First-principles data

r2SCAN+U predicts that perovskite ScVO3 has a crystal density of 4.62 g/cm³ and a decomposition energy ΔE_d (compound minus competing phases) of 35 meV per atom. r²SCAN predicts that TlMnBr4 (space group R-3) has a crystal density of 5.00 g/cm³, a decomposition energy ΔE_d (compound minus competing phases) of 47 meV per atom and a cohesive energy (E_coh) of 2.72 eV atom⁻¹.